Simulation summary

Calculations on Al substituting for Ni at the Σ5 (310)[001] symmetric tilt grain boundary in fluorite NiSi2 (one solute atom per 0.92 nm²) with r2SCAN (remark: not checked against measurements; the fracture surfaces are metastable; the cut leaves faces that lie above the crystal's plain ones) yield a ΔW_sep per solute atom (Rice-Wang), solute at the most stable site of either fracture surface, negative for embrittlement of -0.99 eV, a change in ideal work of separation per area, solute in its most stable free-surface site on either side of -0.17 J m⁻² and a segregation energy at the free surface for the solute in its preferred site on either fracture surface, zero at a substitutional site in bulk NiSi2 (negative = segregates) of -3.13 eV. With r²SCAN-D4//ωB97X-D3(BJ), we obtain for the gas-phase dissociative electron attachment e⁻ + SiCpF → SiCp + F⁻ (remark: not checked against measurements) a thermochemical threshold at 0 K of 2.90 eV. With LAK on r²SCAN geometries, we obtain for an O atom (bonded to 2 In and 1 Ga; 3.82 Å from the defect) at interstitial H (charge -1; as a hydroxyl; nearest metals Ga at 2.4 Å, Zn at 2.6 Å, In at 3.0 Å, Ga at 3.1 Å and Zn at 3.3 Å) in a-InGaZnO (In:Ga:Zn = 1:3:2) (remark: such values missed their lab check; a learned potential made the glass; metals trap two of the electrons, and in HSE06 such forms are almost never as stable as charge +1; includes a lasting rearrangement of the glass) a ¹⁷O quadrupole coupling C_Q (eQV_zz/h) of 5.16 MHz. Calculations on the reaction TaCp(CO)4(g) + 3/2 [AlCl3]2(g) + 5 H2(g) → Al3Ta(s) + CpH(g) + 4 CO(g) + 9 HCl(g) with CCSD(T) with measured sublimation enthalpies and rev-vdW-DF2's formation energy of the solid yield a heat of reaction at 298 K (ΔH) of 12.51 eV. Calculations on an interstitial Na atom in alpha-quartz SiO2 (ground-state structure at each charge state q) with HSE06 (remark: not checked against measurements) yield a relaxation volume of the defect with charge +1, electron chemical potential at the VBM of 13.4 Å^3, a charge-state +1 relaxation volume, Fermi level pinned to the conduction band edge of 30.2 Å^3, a ∂E^f/∂ε_biax, (001) plane, tensile ε > 0, q = +1, EF = VBM of -72 meV/%, a strain derivative of the defect formation energy for uniaxial stress along [100] (tensile strain positive), charge state +1, EF at the VBM, minimum over defect orientations of -51 meV/% and a maximum strain derivative of the defect formation energy over orientations, uniaxial tension along [100], charge state +1, Fermi level at the VBM of -2 meV/%. Calculations on S substituting for O in cuprite (Cu2O) (chemical potentials referenced to the elemental phases) with rev-vdW-DF2 with HSE06 band edges (remark: not converged with the cell's size; not checked against measurements) yield a defect formation energy with EF halfway between the VBM and CBM of 1.53 eV and a most stable charge state with the Fermi level at midgap of 0.00 e. With RPBE//PBE0-D3(BJ), we obtain for the gas-phase reaction Al(CH3)Br2 → AlBr2 + CH3 (remark: not checked against measurements) a ΔHr(T = 298 K) of 300.2 kJ/mol. With rev-vdW-DF2//r²SCAN+rVV10, we obtain for the reaction Cl(g) → Cl(surface) on initially unpassivated ruthenium (0001) surface with chlorine adsorbed to an areal density of 7.9 atoms/nm² (lateral cell area of 0.76 nm²) (remark: r2SCAN+rVV10 missed its lab check) an average reaction energy from zero to this coverage of -3.65 eV. Calculations on an isolated pair of neutral Ne and Zn atoms (lowest electronic state found, relative to the separate atoms) with scalar-relativistic r²SCAN (remark: not checked against measurements) yield an E_int at R = 1.6 Å of 3.374 eV, an E_int at R = 1.8 Å of 1.684 eV, an E_int at R = 2 Å of 0.892 eV, an E_int at R = 2.2 Å of 0.485 eV, an E_int at R = 2.4 Å of 0.263 eV and an E_int at R = 2.6 Å of 0.140 eV. With ωB97M(2)//PBE0-D3(BJ), we obtain for the gas-phase reaction Be(OiPr)2 → Be(OiPr) + OiPr (remark: not checked against measurements) a bond dissociation enthalpy at 298 K of 510.3 kJ/mol. Calculations on the rutile polymorph of TiO2 ((101) epilayer at 50% of the pseudomorphic strain on RuO2, SG P21/c) with r²SCAN+rVV10 (remark: not checked against measurements) yield an O weight at the valence band maximum (VBM) of 0.97 and a CBM Ti fraction of 0.96. Calculations on gaseous BiI2 (name: bismuth diiodide) with binary-encounter-Bethe (BEB) theory on Hartree-Fock orbitals with an ωB97M-V threshold (remark: not checked against measurements) yield a maximum total electron-impact ionization cross section of 15.6 Å² and an energy of the electron-impact ionisation cross-section maximum of 51 eV. Calculations on the gas-phase dissociative ionization e⁻ + SiMe2(SiMe3) → SiMe(SiMe3) + CH3⁺ + 2 e⁻ with PBE0-D3(BJ)//ωB97X-D3(BJ) (remark: not checked against measurements) yield a thermochemical threshold at 0 K of 13.07 eV. With scalar-relativistic CCSD(T), we obtain for an isolated pair of neutral Tc and Bi atoms (lowest electronic state found, relative to the separate atoms) (remark: not checked against measurements; lacks spin-orbit coupling, which matters here; less sure, as one determinant describes the pair poorly) an E_int at R = 1.6 Å of 26.02 eV. With HISS + one-dimensional multiphonon theory with HSE06 coupling, we obtain for As on Hf's site in monoclinic HfO2 in P21/c (net spin 1 μB at charge -2 and 0 μB at charge -3) (remark: one charge is never the lowest (negative U); the same atoms are lower as another defect; such values missed their lab check badly, and real capture can be far faster) an electron-capture cross section of the -2 charge state at 300 K, direct multiphonon process of 3.1e-19 cm². Calculations on an O atom (of a hydroxyl; neighbours Zn at 1.96 Å (which has 3 O), Ga at 1.96 Å (5 O), Zn at 2.24 Å (5 O); H at 1.004 Å; 1.0 Å from the defect) at interstitial H (charge -1; as a hydroxyl; nearest metals Ga at 2.4 Å, Zn at 2.4 Å, Zn at 2.6 Å, Zn at 2.7 Å and Zn at 2.9 Å) in a-InGaZnO (In:Ga:Zn = 2:1:2) with LAK ΔSCF on r²SCAN geometries (remark: a learned potential made the glass; metals trap two of the electrons, and in HSE06 such forms are almost never as stable as charge +1; includes a lasting rearrangement of the glass; without the cell's charged background, about 0.2 eV higher per unit of positive charge) yield an O 1s core-level binding energy shift relative to the O average in the defect-free film of 0.77 eV. Calculations on Al3Sc(111)/α-quartz SiO2(0001) CSL heterointerface (O-terminated SiO2) with interstitial C (most stable interstitial site, solute density one per 0.87 nm², cells matched 3:4 at the surfaces, in-plane twist 30°, SiO2 strains 1.7% and 1.7%) with r2SCAN (remark: not checked against measurements; an idealized interface, with no sites tried inside the SiO2; the partner has distorted; a lower structure may exist) yield an E_seg relative to a bulk Al3Sc interstitial site (negative = bound) of -1.27 eV. Calculations on the gas-phase reaction MnH(CO)5 → MnH(CO)4 + CO with PBE0-D3(BJ) (remark: this method missed its lab check) yield a bond dissociation enthalpy at 298 K of 190.0 kJ/mol and a reaction entropy at 298 K and 1 bar of 170 J/(mol K). With ωB97X-D3(BJ), we obtain for the product complex of the gas-phase abstraction TiCpCl3 + SiH3 → TiCpCl2 + SiH3Cl (calculated as a doublet) an entropy relative to the separated reactants at 298 K and 1 bar of -150.4 J/(mol K), a total Hirshfeld charge of the reactant 1 fragment of -0.18 e and a fragment spin population of reactant 1 of 0.99. With HSE06, we obtain for substitutional Zn on the B site next to V_N in suspended monolayer h-BN (remark: a lower bound, as the guest's own compounds aren't counted; not checked against measurements) an uncharged-defect formation energy (B-rich, μ_Zn from bulk hcp Zn) of 5.59 eV and an uncharged-defect formation energy (N-rich, μ_Zn from bulk hcp Zn) of 5.59 eV. With r2SCAN, we obtain for an unsupported (110) film with a thickness of 3.04 nm, made of Al1 Ni1 in Pm-3m (15-layer slab) (remark: this method missed its lab check on elements' work functions) a work function Φ of 4.85 eV. With LAK ΔSCF on r²SCAN geometries, we obtain for a Ga atom (with a share of the trapped electrons; neighbours O at 1.90, 1.93 and 1.98 Å; nearest metal Ga at 2.40 Å; 2.52 Å from the defect) at interstitial H (charge -1; as a hydroxyl; nearest metals Zn at 2.5 Å, Ga at 2.5 Å, Ga at 2.6 Å, Ga at 2.8 Å and Ga at 3.2 Å) in a-InGaZnO (In:Ga:Zn = 2:3:1) (remark: not checked against measurements; a learned potential made the glass; metals trap two of the electrons, and in HSE06 such forms are almost never as stable as charge +1; without the cell's charged background, about 0.2 eV higher per unit of positive charge) a Ga 2p core-level binding energy shift relative to the Ga average in the defect-free film of -0.30 eV. With rev-vdW-DF2, we obtain for substitutional Hf (Si site, 1.4 Å deep) in Si-terminated RhSi(011) (MnP prototype) (lattice parameters b < a < c) (remark: this method missed its lab check on pure metals; a whole plane shifted sideways, so it may depend on the slab's size; reference state: a whole plane shifted sideways, so it may depend on the slab's size) a segregation energy relative to the equivalent site 4.2 Å below the surface (negative if this site is favored) of -0.09 eV. Calculations on polar o-HfO2 co-doped on the cation sublattice with In (6.25%) and Ta (6.25%) (at zero stress, one Hf28In2Ta2O64 SQS realization, spatially uniform switching, roles of polar and spacer layers exchanged) with r²SCAN+rVV10 (remark: not checked against measurements) yield a polarization switching barrier of 77.3 meV per formula unit, an energy of the switched state relative to the initial state, with the dopant sites unchanged of 0.9 meV per formula unit and a spontaneous polarization Ps (half the switched charge along c) of 53.9 μC/cm².